Simulation summary

monoclinic Ni₂Ge₃O₈ (C2/m, monoclinic) / r²SCAN / theoretical density: 5.83 g/cc / energy relative to competing phases: 83 meV atom⁻¹ / E_coh: 4.92 eV/atom
tetragonal MnHoO₄ (I4₁/amd, tetragonal) / r2SCAN+rVV10 / theoretical density: 6.16 g/cc / energy relative to competing phases: 95 meV atom⁻¹
monoclinic HgNa₄Se₃ (Cc, monoclinic) / r2SCAN+rVV10 / theoretical density: 3.94 g/cc / energy relative to competing phases: 52 meV atom⁻¹ / E_coh: 2.64 eV/atom
tetragonal RuBa₂O₅ (I4mm, tetragonal) / r²SCAN / theoretical density: 5.43 g/cc / energy relative to competing phases: 106 meV atom⁻¹ / E_coh: 5.13 eV/atom
orthorhombic Na₂SiOS₂ (Cmc2₁, orthorhombic) / r²SCAN / theoretical density: 2.11 g/cc / energy relative to competing phases: 26 meV atom⁻¹ / E_coh: 4.28 eV/atom
Sc3Tc (P63/mmc) / r²SCAN / theoretical density: 4.84 g/cc / energy relative to competing phases: 138 meV atom⁻¹ / E_coh: 4.63 eV/atom / N(EF): 0.63 per eV per atom
tetragonal Sn₂GaNb₅ (I4/mcm, tetragonal) / r2SCAN+rVV10 / theoretical density: 8.80 g/cc / energy relative to competing phases: -22 meV atom⁻¹ / E_coh: 5.82 eV/atom / N(EF): 0.56 per eV per atom
tetragonal CuSrTeF (P4/nmm, tetragonal) / r²SCAN / theoretical density: 5.98 g/cc / energy relative to competing phases: 11 meV atom⁻¹ / E_coh: 4.33 eV/atom
tetragonal InLa₄Sb₂ (I-42d, tetragonal) / r2SCAN+rVV10 / theoretical density: 6.59 g/cc / energy relative to competing phases: 21 meV atom⁻¹ / E_coh: 4.67 eV/atom / N(EF): 0.86 per eV per atom
rhombohedral Ir₂La₃ (R-3, rhombohedral) / r²SCAN / theoretical density: 9.98 g/cc / energy relative to competing phases: 5 meV atom⁻¹ / E_coh: 5.93 eV/atom / N(EF): 0.70 per eV per atom
LaPdPb (P-62m) / r²SCAN / theoretical density: 10.01 g/cc / energy relative to competing phases: -59 meV atom⁻¹ / E_coh: 4.48 eV/atom / N(EF): 0.31 per eV per atom
tetragonal SnZn₂S₄ (I-42m, tetragonal) / r2SCAN+rVV10 / theoretical density: 4.07 g/cc / energy relative to competing phases: 49 meV atom⁻¹ / E_coh: 3.46 eV/atom